{"formula": "KTlCdHfS4", "sg": "I222", "xc": "HSE06", "mean atomic volume [A^3/atom]": 26.2}
{"formula": "barium zinc selenide (Ba₃ZnSe₄)", "sg": "#167", "case": "-0.8% uniaxial strain along [0001]", "xc": "B1WC", "theoretical lowest direct band-gap energy E_dir [eV]": 2.841, "median photon energy hν for optical transitions [eV]": 6.597}